First-principles data

cubic diamond (carbon), complex of a substitutional N dopant and a substitutional As dopant, charge state 0, Cs symmetry by r²SCAN (remark: further local modes may be missing) → mean distance from N to 2 C neighbours (for the defect's N) 1.374 Å, net spin moment 0 μB